[HSE06 on r2SCAN geometries] amorphous In-Ga-Zn oxide (In:Ga:Zn = 4:1:1), Ga atom (bonded to 4 O; 3.91 Å from the defect) at interstitial H (charge -1; as a hydroxyl; nearest metals In at 2.4 Å, In at 2.4 Å, In at 2.5 Å, In at 2.9 Å and Ga at 3.0 Å) (remark: such values missed their lab check; a learned potential made the glass; metals trap two of the electrons, and in HSE06 such forms are almost never as stable as charge +1; includes a lasting rearrangement of the glass): ⁷¹Ga quadrupolar coupling constant C_Q = 18.1 MHz
[HSE06 on r2SCAN+rVV10 geometries] isolated slab with 6 metal-atom layers built from bulk P21/c ZrO2 in the (001) orientation, with 2 H2O taken up on each face per 27 Å² cell (remark: not checked against measurements; sensitive to the arrangement of H; the k-mesh can miss a band edge): E_ea relative to the bulk conduction-band edge (mean of both sides) = 1.87 eV
[HSE06] α-quartz O2Si (space group #154), Si-site Ge neighboring a F interstitial, charge 0, spin 1/2, about C1 symmetry, nucleus: Ge with 4 O at 1.72 to 1.97 Å and 1 F at 1.82 Å, part of the defect, 1.97 Å from the atom with the most spin (remark: HSE06, which gave the structure, may spread the hole too far; the isotropic part lacks core polarization): ⁷³Ge principal hyperfine coupling constant of smallest magnitude = 11.0 MHz, ⁷³Ge principal hyperfine coupling constant of intermediate magnitude = 11.2 MHz, ⁷³Ge principal hyperfine coupling constant (largest in magnitude) = 12.7 MHz
[harmonic transition-state theory on RPBE//rev-vdW-DF2] the reaction cyclo[C(CH2)CCCCHCH]* → cyclo[C(CH)CCCCHCH]* + H* on Ru(10-15): log10 of the forward rate constant in s⁻¹ at 200 °C = 5.7, log10 of the forward rate constant in s⁻¹ at 300 °C = 7.0, log10 of the forward rate constant in s⁻¹ at 400 °C = 7.9, log₁₀(k_−1/s⁻¹), reverse step, per site with θ = 1 for each reacting adsorbate, T = 300 °C = 7.6
[transition-state theory on PBE0-D3(BJ)] the gas-phase reaction Sn(NEtMe)4 → Sn(NHMe)(NEtMe)3 + C2H4 (remark: not checked against measurements): log10(k∞/s⁻¹) at 200 °C = -14.7, log10(k∞/s⁻¹) at 300 °C = -9.8, log10(k∞/s⁻¹) at 400 °C = -6.4
[PBEsol ΔSCF on r2SCAN+rVV10 geometries] amorphous HfO2 surface with OH at an areal density of 6.7 nm⁻², surface Hf atom (bonded to 6 O, and to O of the adsorbate; 2.3 Å below the adsorbate-free surface's top heavy atom; one of 2 alike) beside intact adsorbed acetone, coverage 0.84 per nm² (remark: its lab check passed, but had no case like this; one small patch, and a learned potential made the glass; its calibration, in a metal, may not carry over; a bond of the surface opens; less sure for a transition metal in a compound): Hf 4f7/2 core-level binding energy (CLBE, from the surface's pre-adsorption vacuum level, aligned to one measured peak) = 20.54 eV
[RPBE-D3//r2SCAN+rVV10] Pt(MeCp)Me3 adsorbed on bare anatase TiO2(101), coverage 0.86 per nm², intact (remark: not checked against measurements): adsorption energy (negative if bound) = -0.93 eV
[B2GP-PLYP-D3(BJ)//ωB97X-D3(BJ)] gas-phase electron-impact dissociative ionization e + MnOF2 → MnOF⁺ + F + 2e (remark: not checked against measurements; spin-contaminated): thermochemical threshold at 0 K = 14.10 eV
[r2SCAN with spin–orbit coupling] hexagonal CRe2 (space group #194) (remark: not checked against measurements): Sharvin conductance per unit area through the (0001) plane = 0.885 ×10¹⁵ S/m², Sharvin conductance per unit area through the (10-10) plane = 0.505 ×10¹⁵ S/m², Sharvin conductance per unit area through the (11-20) plane = 0.501 ×10¹⁵ S/m², Sharvin conductance per unit area through the (10-11) plane = 0.560 ×10¹⁵ S/m², average Sharvin conductance per unit area over all plane orientations = 0.675 ×10¹⁵ S/m²
[HSE06 (relaxed in HSE06)] F_O defect in a-In-Ga-Zn-O with a cation ratio of In:Ga:Zn = 1:2:1, at an O site originally bonded to Ga at 1.85 Å, Ga at 1.86 Å, In at 2.22 Å, Fermi level at the conduction band minimum, against ½F2 and ½O2 (remark: a learned potential made the glass; not checked against measurements; one site in one model): energy required to form the defect in charge state +1 = -0.72 eV, energy required to form the defect in charge state -1 = 0.33 eV
[HSE06] SiO2 on Si(111), Si atom (bonded to 3 O at 1.61 to 1.66 Å and 1 Si at 2.55 Å; 1.4 Å from the defect's centre; 2.8 Å into the amorphous SiO2 from the interface) at an O vacancy (charge 0; 3.8 Å into the amorphous SiO2 from the interface) in a stack (remark: one small model of the interface): ground-state IAO charge of Si = 1.39 e
[r2SCAN] amorphous InGaZnO4 cooled from the melt at 3 K/ps, Zn atom (bonded to 4 O; 2.42 Å from the defect) at interstitial H (charge +1; as a hydroxyl; nearest metals Zn at 2.4 Å, Zn at 2.5 Å, In at 2.6 Å, In at 2.8 Å and Ga at 3.3 Å) (remark: not checked against measurements; a learned potential made the glass; without the cell's charged background, about 0.2 eV higher per unit of positive charge; with the core hole its sign may differ): initial-state chemical shift of the Zn 1s binding energy from its mean in the defect-free film = 0.49 eV, initial-state ΔBE(Zn 1s) vs. the same atom without the defect = 0.15 eV